Calculated properties

Calculations on the (100) surface of Ir3Ta in Pm-3m (L12 structure, 15.6 Å slab, relaxed in the 1×1 cell, cut between atomic planes 1.95 Å apart, with Ir and Ta outermost on one side and Ir on the other, on the side cut with Ir and Ta outermost, for the outermost Ir atom) with r²SCAN yield an atomic displacement along the outward surface normal from the bulk-truncated position of -0.06 Å, an in-plane displacement from the bulk position of 0.00 Å, a Bader effective charge Q of -0.96 e and a d_min(Ir-Ir) of 2.703 Å.
With r²SCAN, we obtain for the (001) surface of BaTiO3 in P4mm (tetragonal perovskite structure, 16.5 Å slab, relaxed in the 1×1 cell, cut between atomic planes 1.97 Å apart, with O outermost on one side and Ba on the other, on the side cut with O outermost, for the outermost O atom) (remark: in r2SCAN the structure is unstable, or nearly so, even before it's strained; may depend on the slab's thickness) an atomic displacement along the outward surface normal from the bulk-truncated position of -0.08 Å, an in-plane displacement from the bulk position of 0.12 Å, a Bader effective charge Q of -1.18 e and a minimum O-Ti distance of 1.844 Å.
With PBEsol, we obtain for the step along [010] on the (100) surface of Co in Fm-3m (unreconstructed, one layer high, from the vicinal (301) surface with terraces 5.2 Å wide, for the Co atom with 6 neighbours within 2.94 Å) a displacement u_⊥ from the bulk lattice site (normal to the vicinal plane, positive outwards) of -0.13 Å, an average bond length change relative to bulk of -3.0 %, a centre of gravity of the occupied d states referenced to the Fermi energy of -2.05 eV and a local magnetic moment of 1.89 μ_B.
With r²SCAN, we obtain for the (111) surface of MgAl2O4 in Fd-3m (spinel structure, 18.7 Å slab, relaxed in the 1×1 cell, a corrugated cut whose sides interlock by 0.65 Å, with Mg outermost on one side and O on the other, on the side cut with O outermost, for the outermost O atom) (remark: may depend on the slab's thickness) an atomic displacement along the outward surface normal from the bulk-truncated position of -0.23 Å, an in-plane displacement from the bulk position of 1.52 Å, a Bader effective charge Q of -1.40 e, a minimum O-Al distance of 1.706 Å and a local magnetic moment of 0.24 μ_B.
With r²SCAN, we obtain for a (100)-oriented surface of zirconium trialuminide in I4/mmm (D023 structure, 16.0 Å slab, relaxed in the 1×1 cell, cut between atomic planes 2.00 Å apart, with Zr and Al outermost on both sides, for the Al atom 0.08 Å below the outermost atom) an atomic displacement along the outward surface normal from the bulk-truncated position of 0.07 Å, an in-plane displacement from the bulk position of 0.00 Å, a Bader effective charge Q of -0.55 e and a d_min(Al-Al) of 2.814 Å.
Calculations on a (100)-oriented surface of KTO in Pm-3m (cubic perovskite structure, 16.0 Å slab, relaxed in the 1×1 cell, cut between atomic planes 2.00 Å apart, with K and O outermost on one side and Ta and O on the other, on the side cut with K and O outermost, for the outermost K atom) with r²SCAN (remark: may depend on the slab's thickness) yield an atomic displacement along the outward surface normal from the bulk-truncated position of 0.16 Å, an in-plane displacement from the bulk position of 0.00 Å, a Bader effective charge Q of 0.86 e and a minimum K-O distance of 2.827 Å.
With PBEsol, we obtain for a kink in the step along [1-11] on the (110) surface of Ta in Im-3m (unreconstructed, from the vicinal (11 7 -2) surface with kinks 7.6 Å apart and terraces 9.0 Å wide, mean over the Ta atoms with 10 neighbours within 3.41 Å) a displacement u_⊥ from the bulk lattice site (normal to the vicinal plane, positive outwards) of -0.07 Å, an average bond length change relative to bulk of -1.3 % and a centre of gravity of the occupied d states referenced to the Fermi energy of -1.60 eV.
With r²SCAN, we obtain for a (100)-oriented surface of beryllium selenide in F-43m (Se atom 1.16 Å below the topmost atom on the Be-terminated side of a relaxed 18.1 Å thick (1×1) slab, other side Se-terminated, cleaved between planes 1.29 Å apart) (remark: may depend on the slab's thickness) an atomic displacement along the outward surface normal from the bulk-truncated position of 0.01 Å, an in-plane displacement from the bulk position of 0.00 Å, a Bader effective charge Q of -1.78 e, a minimum Se-Be distance of 2.165 Å and a local magnetic moment of 0.04 μ_B.
Calculations on the (10-10) surface of Pd2Al3 in P-3m1 (D513 structure, 18.2 Å slab, relaxed in the 1×1 cell, cut between atomic planes 1.22 Å apart, with Al outermost on one side and Pd and Al on the other, on the side cut with Al outermost, for the Pd atom 2.35 Å below the outermost atom) with r²SCAN yield an atomic displacement along the outward surface normal from the bulk-truncated position of 0.01 Å, an in-plane displacement from the bulk position of 0.03 Å, a Bader effective charge Q of -2.56 e and a minimum Pd-Al distance of 2.513 Å.
Calculations on the (111) surface of TiO2 in P42/mnm (rutile-type structure, 15.3 Å slab, relaxed in the 1×1 cell, a corrugated cut whose sides interlock by 0.24 Å, with O outermost on both sides, on one of the slab's two faces, for the Ti atom 1.03 Å below the outermost atom) with r²SCAN (remark: may depend on the slab's thickness; the clean faces are a reconstruction, which may need heat to form) yield an atomic displacement along the outward surface normal from the bulk-truncated position of -0.68 Å, an in-plane displacement from the bulk position of 1.79 Å, a Bader effective charge Q of 2.32 e and a minimum Ti-O distance of 1.812 Å.
With r²SCAN, we obtain for the (100) surface of BaSnO3 in Pm-3m (cubic perovskite structure, 16.5 Å slab, relaxed in the 1×1 cell, cut between atomic planes 2.07 Å apart, with Ba and O outermost on one side and Sn and O on the other, on the side cut with Sn and O outermost, for the Ba atom 1.99 Å below the outermost atom) (remark: may depend on the slab's thickness) an atomic displacement along the outward surface normal from the bulk-truncated position of 0.04 Å, an in-plane displacement from the bulk position of 0.00 Å, a Bader effective charge Q of 1.58 e and a minimum Ba-O distance of 2.868 Å.
Calculations on a (210)-oriented surface of nickel monoaluminide in Pm-3m (Ni atom 0.70 Å below the topmost atom on the Al-terminated side of a relaxed 15.4 Å thick (1×1) slab, other side Ni-terminated, cleaved between planes 0.64 Å apart) with r²SCAN (remark: r2SCAN probably overstates the clean faces' magnetism) yield an atomic displacement along the outward surface normal from the bulk-truncated position of -0.12 Å, an in-plane displacement from the bulk position of 0.03 Å, a Bader effective charge Q of -1.99 e and a minimum Ni-Al distance of 2.368 Å.